Calculated properties

1. MgO (space group Fm-3m), Pt on Mg's site, charge +1, spin 1/2, about D4h symmetry, nucleus: Pt with 6 O at 2.06 to 2.26 Å, part of the defect and with the most spin: r²SCAN on HSE06 geometries (remark: transition-metal guests' couplings missed their lab check; much of the isotropic part may be the PAW potential's error; the orbital term is left out, and may be large; in a test radical the isotropic part was over 25% off the all-electron value) isotropic ¹⁹⁵Pt hyperfine coupling constant A_iso 95.5 MHz
2. Ga1 N1, Pt(Ga), charge -1, spin 1, about C3v symmetry, nucleus: Pt with 4 N at 2.09 to 2.18 Å, part of the defect and with the most spin: r²SCAN on HSE06 geometries (remark: transition-metal guests' couplings missed their lab check; much of the isotropic part may be the PAW potential's error; the orbital term is left out, and may be large; in a test radical the isotropic part was over 25% off the all-electron value) isotropic ¹⁹⁵Pt hyperfine coupling constant A_iso -219 MHz